Calculated properties

LAK on r²SCAN geometries predicts that a Ga atom (bonded to 4 O; 3.72 Å from the defect) at an O vacancy (charge 0; the missing O was bonded to 4 Zn; nearest metals Zn at 1.4 Å, Zn at 1.4 Å, Zn at 1.7 Å, Zn at 3.1 Å and Zn at 3.4 Å) in gallium zinc oxide (amorphous, 1 Ga per 2 Zn) (remark: such values missed their lab check; a learned potential made the glass) has a C_Q (e²qQ/h) of ⁷¹Ga of 19.2 MHz. ωB97X-D3(BJ) gives the gas-phase silylation Pt(CH₃)₂(COD) + SiHCl₃ → Pt(SiCl₃)(CH₃)(COD) + CH₄ (cod: 1,5-cyclooctadiene) an entropy of the singlet transition state for step 1 of 2 relative to the separated reactants at 298 K and 1 bar of -193.0 J/(mol K) and a change in zero-point energy from the free reactants to the transition state of step 1 of 2 on the singlet surface of 5.2 kJ mol⁻¹. r²SCAN+rVV10//rev-vdW-DF2 predicts that the reaction Co(tmeda)Cl* + AlH3Cl* → CoH(tmeda)Cl* + AlH2Cl* on Al/Co-terminated CoAl(110) (tmeda: tetramethylethylenediamine) (remark: this method puts whole depositions too far uphill; the energy of spin polarization is rev-vdW-DF2's; the program warned about an electronic state; the slab's lower magnetic state isn't used) has a surface reaction energy ΔE, each adsorbate in its own cell of -0.94 eV. detailed balance with unit sticking on RPBE//rev-vdW-DF2 predicts that HI adsorbed on Mo/Si-terminated tetragonal MoSi2(110) (remark: the same calculation in rev-vdW-DF2 missed its lab check on binding energies) has a log10 of the desorption rate constant in s⁻¹ at 200 °C of 12.6, a log10 of the desorption rate constant in s⁻¹ at 300 °C of 13.0 and a log10 of the desorption rate constant in s⁻¹ at 400 °C of 13.2. PBEsol on r²SCAN geometries predicts that Si impurity in Ru₂Al₃ [I4/mmm, no. 139] (Δμi ≤ 0 and vacancy E_f ≥ 0 as the only bounds on the rich limits, no limits from other compounds) (remark: the same calculation in r2SCAN missed its lab check) has an equilibrium Ea for Al-vacancy-assisted diffusion from the ground-state site, Ru-rich of 3.17 eV and an equilibrium Ea for Al-vacancy-assisted diffusion from the ground-state site, Al-rich of 4.29 eV. r²SCAN + Landauer transport predicts that Co at the Σ13 (510)[001] symmetric tilt grain boundary in fcc Cu (substituting for Cu, 1.02 solute atoms per nm²) (remark: this method missed its lab check on pure metals' clean boundaries; the functionals differ widely on the added resistance; what a magnetic solute adds depends strongly on the functional; may not be converged) has a spin-up areal resistance of 0.226 fΩ m² and a spin-resolved specific resistance (spin down) of 0.246 fΩ m². r²SCAN+rVV10 gives the reaction NH2* → NH* + H* (decomposition of an adsorbed fragment; the group's H moves to a surface Si atom that is two bonds from its site, and its N atom bonds to a surface Si atom that is bonded to its site) at the two atoms of one dimer (Si-NH2 and Si-H) on clean Si(001)-(2×1) apart from the reaction site (2.36 nm² supercell) (remark: not checked against measurements) an energy change of the reaction of 0.51 eV and a reaction energy to the product, at the best site found of -0.11 eV. PBEsol ΔSCF on r²SCAN+rVV10 geometries gives an S atom (bonded to H and C, and to Si of the surface) of intact adsorbed EtSH on bare (101̄0) β-Si₃N₄ (at a coverage of 0.76/nm²) (remark: its lab check passed, but had no case like this) a S 2p3/2 core ionization energy (relative to the vacuum level of the surface with no adsorbate, calibrated using one experimental peak) of 171.15 eV. r²SCAN+rVV10 gives BCl₃/GaAs(100)(2×2) with As–S dimer termination (intact molecule, surface coverage 0.78 nm^-2) a net QTAIM charge of the adsorbate of -0.36 e and a VL shift upon adsorption of 0.77 eV. DFT-PBEsol gives Ni₃Al (trinickel aluminide) [Pm3̄m, no. 221] (L12, pulled along [110], free to relax laterally and in shear) a tensile modulus at low strain of 259 GPa. optB86b-vdW predicts that a bilayer of BiTeI (Te-Bi-I from the bottom) on BiTeI (I-Bi-Te from the bottom) in AcB BcA stacking (sites labeled bottom to top, uppercase for anions and lowercase for cations) (remark: not checked against measurements; sensitive to the choice of valence shells) has an energy relative to AcB CaB stacking of 130.32 meV per unit cell and a d_int (distance between the layers' facing atomic planes) of 3.984 Å. DFT-r2SCAN predicts that an O vacancy holding one H in amorphous In-Ti oxide (In:Ti = 5:1) (q = -1, H bound to Ti (2.07 Å), In (2.15 Å) and In (2.39 Å), with its nearest O at 2.46 Å) (remark: a learned potential made the glass; this method's wavenumbers just missed their lab check) has a frequency of the highest harmonic H mode of 1064 1/cm and a q_Bader(H) of -0.56 e. r²SCAN+rVV10//rev-vdW-DF2 gives HMe-amd adsorbed on Al-terminated Ni2Al3(10-11) (HMe-amd: N,N'-dimethylacetamidine) (remark: the same calculation in rev-vdW-DF2 missed its lab check on binding energies) a harmonic-oscillator adsorption free energy at 10 Pa, 200 °C of -1.20 eV, a harmonic-oscillator adsorption free energy at 10 Pa, 300 °C of -0.88 eV and a harmonic-oscillator adsorption free energy at 10 Pa, 400 °C of -0.56 eV. DFT-r2SCAN predicts that NbAl₃ (niobium trialuminide) [I4/mmm, no. 139] (D022 structure, uniaxial tension along [100] at a constant hydrostatic tension of 2 GPa, all other stress components relaxed, stress and strain measured from the hydrostatic state) has a transverse strain along [010] at 1% tensile strain of -0.3 %, a transverse strain along [010] at 2.5% tensile strain of -0.8 %, a transverse strain along [010] at 5% tensile strain of -1.6 %, a transverse strain along [010] at 7.5% tensile strain of -2.3 %, a transverse strain along [010] at 10% tensile strain of -3.1 % and a transverse strain along [010] at 12.5% tensile strain of -3.9 %. r²SCAN ΔSCF on r²SCAN+rVV10 geometries predicts that a surface Hf atom (bonded to 6 O, and to O of the adsorbate; 1.4 Å below the adsorbate-free surface's top heavy atom; one of 2 alike) beside reacted CF3COOH (split into C2F3O2 (on Hf) and H (on O)) on bare m-HfO₂(1̄11) surface (at a coverage of 0.76/nm²) (remark: its lab check passed, but had no case like this; other products may be lower; less sure for a transition metal in a compound) has a Hf 4f7/2 core-level shift with respect to the substrate line of 0.03 eV, a Hf 4f7/2 core-level shift excluding final-state screening, relative to the same line of the substrate of -0.06 eV and a final-state (screening) contribution to the Hf 4f7/2 binding energy shift from the substrate line of 0.09 eV. DFT-r2SCAN predicts that an O atom (bonded to 3 Ga; 2.83 Å from the defect) at an O vacancy holding one H (charge +1; as H on metal; the missing O was bonded to 2 In and 2 Ga; nearest metals Ga at 1.9 Å, In at 2.1 Å, In at 2.3 Å, Ga at 2.5 Å and Ga at 3.7 Å) in amorphous In-Ga oxide (In:Ga = 1:2) (remark: not checked against measurements; a learned potential made the glass; the structure isn't a minimum in HSE06; without the cell's charged background, about 0.2 eV higher per unit of positive charge; with the core hole its sign may differ) has an O 1s binding energy shift in the initial-state approximation, relative to the O mean in the pristine film of 0.18 eV and an initial-state O 1s core-level binding energy shift relative to the same atom in the defect-free structure of -0.04 eV.